Computed values

[PBEsol] Ca3Ni2Ga3 in P-1, neutral Ca vacancy (14-fold site), 32-atom cell: density of states within about 0.4 eV of the Fermi level = 0.570 states/eV per atom
[HSE06] Al7Ag5 in Pm, no. 6, neutral Ag vacancy (site 2 of 5), 24-site supercell: density of states within about 0.4 eV of the Fermi level = 0.287 states/eV per atom
[MACE-MPA-0 (machine-learned potential)] AlZr3C2 MAX phase, C-site P, 1-in-12 replacement: substitution energy = 0.02 eV
[r2SCAN+D4] Ga2Ag3Ca in P6/mmm, no. 191, Ga-site Si, 1-in-12 replacement: density of states within about 0.4 eV of the Fermi level = 0.374 states/eV per atom
[MS-B86bl] B7P2As3Sb2 in R3m, no. 160, B-site Ni (next to 1 As and 3 P), 1-in-28 replacement (remark: doubtful: the moment doesn't fit the electron count, so bands are partly filled on this k-mesh): net spin moment of the cell = 0.625 μB, largest spin moment on one atom = 0.338 μB
[HISS] (1 1 0) In8CuAgNi2 surface in P422, no. 89, film thickness 4.6 Å: computed band gap = 0.00 eV
[rVV10] InSiTe3 in C2/m, no. 12, nanosheet, layer number N = 1: electron affinity = 4.60 eV
[r2SCAN] AlRh2Mg2 in P4/mbm, no. 127: density of states within about 0.2 eV of the Fermi level = 0.247 states/eV per atom